## Pb2SSe (C2/m), +3% biaxial strain in the (001) plane
GGA-PBEsol results
energy relative to the unstrained cell: 14.87 meV/atom
mean in-plane stress, positive in tension: 2.841 GPa